aqueous [Ag(H2O)5]⁺, trigonal bipyramidal, singlet / B3LYP-D4/C-PCM with no outer waters (remark: a structure keeps a stray imaginary mode) / shortest bond length from Ag to water: 2.478 Å / longest bond length from Ag to water: 2.505 Å